First-principles data

* Sr2Fe4GeP3 (Amm2), +0.75% shear strain between [100] and [010]: PET-OMat-S (machine-learned potential) energy relative to the unstrained cell 0.200 meV/atom, shear stress 0.541 GPa
* Ti₃Ni₄Ge₄ (Immm), (001)-plane biaxial strain: +1%, cell clamped out of plane: PET-OMat-S (machine-learned potential) energy relative to the unstrained cell 2.941 meV/atom, mean in-plane stress, positive in tension 3.291 GPa